Ni2Si (space group Pnma)
functional: r2SCAN+rVV10
change in relaxed volume from rev-vdW-DF2's: -3.4 %

amorphous ternary oxide containing indium and zinc in a mole ratio of 2 to 1, O atom (bonded to 2 In and 2 Zn; 2.78 Å from the defect) at an O vacancy holding two H (charge +2; as one H on metal and a hydroxyl; the missing O was bonded to 2 In and 2 Zn; nearest metals In at 2.0 Å, Zn at 2.1 Å, In at 2.7 Å, Zn at 3.3 Å and Zn at 3.4 Å)
functional: LAK on r2SCAN geometries
remark: such values missed their lab check; a learned potential made the glass
quadrupole coupling C_Q of ¹⁷O: -1.87 MHz

phenol adsorbed on Ir(111), with a quarter layer of O in fcc hollows (2×2), coverage 0.98 per nm², intact
functional: vdW-DF2
remark: a bond of the surface opens
shortest bond from adsorbate C to surface O: 1.40 Å

SiH3SiH2* dissociation into SiH3* + SiH2* on ScSi(010) with a mixed Sc/Si termination (c < a < b)
functional: rev-vdW-DF2
Si-Si distance in the transition state (breaking bond): 2.65 Å
magnitude of the transition state's imaginary frequency (rigid slab): 69 cm-1
net Bader charge on the adsorbate in the transition state: -1.37 e
zero-point correction to the forward barrier: -0.09 eV

organosilicate glass (SiCOH) with one methyl group to three Si (modelled as Si30C10O55H30), reaction Si-CH3 + H2O → Si-OH + CH4 of one molecule with one Si-CH3 bond, at one 1.83 Å bond picked for a low transition state, with the attacked Si bonded to 3 O and 1 C, and the leaving C to 3 H and 1 Si at angles of 110°, 111° and 112° to the bond
functional: PBE0-D3(BJ) on r2SCAN+rVV10 geometries
remark: the same calculation in r2SCAN+rVV10 missed its lab check on reaction energies; the glass is a bond-switching model
reaction energy (from the free gas and the empty glass, with the by-product removed to the gas, negative if favourable): -1.16 eV

gaseous Ga(OtBu)
functional: ωB97M-V//PBE0-D3(BJ)
ground-state spin multiplicity: 1

gaseous SnOI2, name: diiodooxotin
functional: ωB97M-V//ωB97X-D3(BJ)
O 2p share of the extra electron's orbital in the relaxed anion: 55 %
I 5p share of the extra electron's orbital in the relaxed anion: 18 %
Sn 5s share of the extra electron's orbital in the relaxed anion: 15 %
Sn 5p share of the extra electron's orbital in the relaxed anion: 9 %
root-mean-square radius of the extra electron's orbital in the relaxed anion: 2.2 Å

CO2 on a distorted clean cubic TaN(100) surface, coverage 0.65 per nm², intact
functional: rev-vdW-DF2
remark: the same calculation in r2SCAN+rVV10 missed its lab check; the thin slab distorts; the surface is metastable, as it has a lower form; a bond of the surface opens
adsorption energy (negative if bound): -1.79 eV

solid Ru(tfac)2(CO)2, molecular crystal, space group P-1, 2 formula units per primitive cell, an ordered model of a disordered crystal
functional: rev-vdW-DF2
mean Ru-C bond length: 1.867 Å
mean Ru-O bond length: 2.066 Å
shortest intermolecular F-H contact: 2.35 Å
shortest intermolecular O-H contact: 2.48 Å
shortest intermolecular O-C contact: 3.18 Å
shortest intermolecular Ru-C contact: 4.33 Å

product complex of the gas-phase ligand exchange SiHCl3 + Al(N(CH3)2)3 → SiCl3N(CH3)2 + AlH(N(CH3)2)2, singlet
functional: ωB97X-D3(BJ)
Si-H distance (bond that the reaction breaks): 3.64 Å
Si-H Mayer bond order (bond that the reaction breaks): 0.00
Al-N distance (bond that the reaction breaks): 2.12 Å
Al-N Mayer bond order (bond that the reaction breaks): 0.41
Si-N distance (bond that the reaction forms): 1.76 Å
Si-N Mayer bond order (bond that the reaction forms): 1.03

cubic Sc2O3 (space group Ia-3), vacancy on the O sublattice, charge +2, atom: O with 4 Sc at 2.00 to 2.34 Å, 2.7 Å from the defect
functional: PBEsol ΔSCF on r2SCAN geometries
remark: such values missed their lab check
core-level O 1s binding-energy shift (relative to the perfect crystal): 0.66 eV

adsorbate-free Mo(110), C atom (in C10H14CuO4; bonded to 3 H and C, and to Mo of the surface) of the adsorbed product of the step Cu(acac)2 → Cu(acac)* + acac*, coverage 0.89 per nm²
functional: r2SCAN ΔSCF on r2SCAN+rVV10 geometries
remark: its lab check passed, but had no case like this; the product may have lower forms
core-level C 1s binding energy (from the Fermi level, calibrated to one measured line): 285.05 eV